When Bi1 Cs1 I6 In1 Rb1 [No. 216] is calculated with r2SCAN meta-GGA (remark: doubtful: the cell and its end members may not have kept one structure), the energy of mixing from Cs2InBiI6 and Rb2InBiI6 in the Fm-3m structure is 0.046 meV/atom.